DFT results

1. Nb2Se3S, sheet, +2.25% biaxial strain in its plane: DFT-PBEsol electron work function 5.77 eV
2. C, two-dimensional (2D) nanosheet, +4% uniaxial strain in its plane, at right angles to a shortest lattice vector, other dimensions held: DFT-PBEsol (remark: doubtful) electron work function 4.47 eV
3. NaGaSSe, sheet: DFT-PBEsol (remark: doubtful) electron work function 7.35 eV
4. HfMoS4, sheet, +2.25% biaxial strain in its plane: DFT-PBEsol electron work function 6.23 eV